First-principles data

At the GGA-PBEsol level, a neutral Ca vacancy in SrCa2LaNi (space group P4/mmm) (30-atom cell) shows a density of states within about 0.4 eV of the Fermi level of 0.945 states/eV per atom.

At the DFT-LDA level, MoSi2-type Ti2Pd (space group I4/mmm, No. 139) shows a density of states within about 0.4 eV of the Fermi level of 0.797 states/eV per atom.

According to HSE12, S-site Cl (Cl_S) (site 1 of 3) in NbW3S3Se5 (space group P3m1, No. 156) (1 in 9) has a density of states within about 0.4 eV of the Fermi level of 0.217 states/eV per atom.

At the r2SCAN+SOC level, In-site Al (Al_In) (site 1 of 2) in Sc12TiIn3 (space group P4/mmm, No. 123) (1 in 6) shows a density of states within about 0.4 eV of the Fermi level of 1.329 states/eV per atom.

At the r2SCAN meta-GGA level, a neutral Ru antisite on the Al site (Ru_Al) (next to 8 Al, 4 Co, 1 Cu and 1 Ru) in RuCo3CuAl3 (space group P4mm, No. 99) (32-atom cell) shows a density of states within about 0.4 eV of the Fermi level of 0.559 states/eV per atom, a spin polarisation near the Fermi level of -44.43 %, a net spin moment of the cell of 19.81 μB and a largest spin moment on one atom of 1.978 μB.

At the SCAN level, substitutional bismuth on the aluminum site in L21 NbRu₂Al (1 out of 8) shows a density of states within about 0.4 eV of the Fermi level of 0.619 states/eV per atom.

At the r2SCAN meta-GGA level, La2AsSe (space group C2/c, No. 15) shows a density of states within about 0.4 eV of the Fermi level of 0.417 states/eV per atom.

At the mBEEF level, Hg-site Bi (Bi_Hg) in Ag2HgSnSe2Te2 (space group Fmm2, No. 42) (1 in 4) shows a density of states within about 0.4 eV of the Fermi level of 0.144 states/eV per atom.

At the vdW-DF-C09 level, Al-site Ge (Ge_Al) (next to 8 Al and 4 Zr) in ZrTi2Al5 (space group I4/mmm, No. 139) (1 in 25) shows a density of states within about 0.4 eV of the Fermi level of 0.524 states/eV per atom.

According to DFT-LDA, CaMg6Cu6 (space group C2/m, No. 12) has a density of states within about 0.4 eV of the Fermi level of 0.406 states/eV per atom.

At the r2SCAN meta-GGA level, Mg-site Cd (Cd_Mg) in CaMg4Sn3 (space group P4/mmm, No. 123) (6.25% Cd) shows a density of states within about 0.4 eV of the Fermi level of 0.200 states/eV per atom.

At the HSE06 hybrid DFT level, Ga substituting for Pd in MnP-type PdSi (space group Pnma) (1 in 16) shows a density of states within about 0.4 eV of the Fermi level of 0.253 states/eV per atom.

At the GFN1-xTB (tight binding) level, a neutral Sn vacancy (V_Sn) in SnGe7 (space group Imm2, No. 44) (32-atom cell) shows a density of states within about 0.4 eV of the Fermi level of 0.274 states/eV per atom.

According to GGA-PBEsol, C-site Ge (Ge_C) (next to 4 Sn) in SnSi3C (space group Imm2, No. 44) (1 in 10) has a density of states within about 0.4 eV of the Fermi level of 0.138 states/eV per atom.

At the r2SCAN meta-GGA level, Ba3Sr2Sb3 (space group P63/mcm, No. 193) shows a density of states within about 0.4 eV of the Fermi level of 0.374 states/eV per atom.

According to GGA-PBEsol, Sc-site Ti (Ti_Sc) in ScPt2Si2 (space group P4/nmm, No. 129) (1 in 8) has a density of states within about 0.4 eV of the Fermi level of 0.409 states/eV per atom.

According to optB88-vdW, Hf3Zr2N5 (space group Cm, No. 8) has a density of states within about 0.4 eV of the Fermi level of 0.335 states/eV per atom.

At the GFN1-xTB (tight binding) level, H substituting for O (4-fold site) in Ti4O5 (space group I4/m) (1 in 20) shows a density of states within about 0.4 eV of the Fermi level of 2.029 states/eV per atom.

At the r2SCAN meta-GGA level, Y-site Hf (Hf_Y) in YSc2 (space group P-3m1, No. 164) (1 in 9) shows a density of states within about 0.4 eV of the Fermi level of 1.638 states/eV per atom.

According to GGA-PBEsol, Ga-site Zn (Zn_Ga) in Ca6MgGa (space group C2/m, No. 12) (1 in 4) has a density of states within about 0.4 eV of the Fermi level of 0.918 states/eV per atom.

At the HSE06 hybrid DFT level, Pt-site Ag (Ag_Pt) in Nb2Mn3Pt (space group R-3m, No. 166) (1 in 4) (remark: doubtful: the cell isn't fully relaxed) shows a density of states within about 0.4 eV of the Fermi level of 0.555 states/eV per atom.

According to BEEF-vdW, Nb-site Sb (Sb_Nb) (site 2 of 3) in Nb3WSeTe7 (space group Cm, No. 8) (1 in 9) has a density of states within about 0.4 eV of the Fermi level of 0.631 states/eV per atom.

At the DFT-LDA level, SrZnSn2 (space group P21/m, No. 11) shows a density of states within about 0.4 eV of the Fermi level of 0.256 states/eV per atom.

At the SG4 level, a neutral N vacancy (V_N) (site 2 of 3) in Zr3Nb2MoN6 (space group P-6m2, No. 187) (48-atom cell) shows a density of states within about 0.4 eV of the Fermi level of 0.458 states/eV per atom.

At the GGA-PBEsol level, PtCu3 (space group Pm-3m) shows a density of states within about 0.4 eV of the Fermi level of 0.501 states/eV per atom.

At the GGA-PBEsol level, Ti-site Cd (Cd_Ti) in TiPd2 (space group I4/mmm, No. 139) (1 in 9) shows a density of states within about 0.4 eV of the Fermi level of 0.629 states/eV per atom.

At the r2SCAN+SOC level, Te-site S (S_Te) (site 2 of 3) in a sheet of Ta2Te3 (1 in 18) shows a density of states within about 0.4 eV of the Fermi level of 0.424 states/eV per atom.

According to vdW-DF-cx, a neutral As antisite on the Fe site (As_Fe) in FeZrAs2 (space group P4/nmm, No. 129) (32-atom cell) has a density of states within about 0.4 eV of the Fermi level of 0.670 states/eV per atom.

According to DFT-LDA, Ca2PtPd3Al4 (space group P-4m2, No. 115) has a density of states within about 0.4 eV of the Fermi level of 0.494 states/eV per atom.

At the HISS level, Ti substituting for Zr (15-fold site) in MgZr3N (space group Cmcm) (1 in 18) shows a density of states within about 0.4 eV of the Fermi level of 0.437 states/eV per atom.

At the HSE06 hybrid DFT level, Sc-site W (W_Sc) (next to 3 C) in Sc3GaCN (space group P-3m1, No. 164) (1 in 18) shows a density of states within about 0.4 eV of the Fermi level of 0.213 states/eV per atom.

At the r2SCAN meta-GGA level, Mg-site Li (Li_Mg) in BaMgCuAs2 (space group I-4m2, No. 119) (1 in 5) shows a density of states within about 0.4 eV of the Fermi level of 0.459 states/eV per atom.